Within r2SCAN meta-GGA, Li$_5$NS (P4/mmm) is found to have a clamped-ion permittivity ε$_∞$ computed with the r2SCAN functional of 4.66.

RbAlW$_2$O$_8$ (P$\bar{3}$m1) was studied in r2SCAN meta-GGA, where its clamped-ion permittivity ε$_∞$ computed with the r2SCAN functional equals 2.74.

Within r2SCAN meta-GGA, Y$_2$Mg$_6$S$_9$ (P$\bar{3}$1m) is found to have a clamped-ion permittivity ε$_∞$ computed with the r2SCAN functional of 5.24.

Within r2SCAN meta-GGA, ordered Hf$_{0.5}$Ti$_{0.5}$O$_2$ (P2/c) is found to have a clamped-ion permittivity ε$_∞$ computed with the r2SCAN functional of 5.39.

cubic perovskite LiBaF$_3$ was studied in r2SCAN meta-GGA, where its clamped-ion permittivity ε$_∞$ computed with the r2SCAN functional equals 2.50.

La$_2$NCl$_3$ (P4$_2$/mcm) was studied in r2SCAN meta-GGA, where its clamped-ion permittivity ε$_∞$ computed with the r2SCAN functional equals 4.28.

NaLiSi$_3$O$_7$ (C222$_1$) was studied in r2SCAN meta-GGA, where its clamped-ion permittivity ε$_∞$ computed with the r2SCAN functional equals 2.34.

Within r2SCAN meta-GGA, Li2PtS2 (Immm) is found to have a clamped-ion permittivity ε$_∞$ computed with the r2SCAN functional of 6.40.

Within r2SCAN meta-GGA, Be$_4$OF$_6$ (R3) is found to have a clamped-ion permittivity ε$_∞$ computed with the r2SCAN functional of 2.05.

Within r2SCAN meta-GGA, LiGe$_2$BN$_4$ (Pc) is found to have a clamped-ion permittivity ε$_∞$ computed with the r2SCAN functional of 5.05.

Na$_2$Zn(SeO$_4$)$_2$·2H$_2$O (P$\bar{1}$) was studied in r2SCAN meta-GGA, where its clamped-ion permittivity ε$_∞$ computed with the r2SCAN functional equals 2.74.

Within r2SCAN meta-GGA, HgSc2O4 (C2/m) is found to have a clamped-ion permittivity ε$_∞$ computed with the r2SCAN functional of 4.31.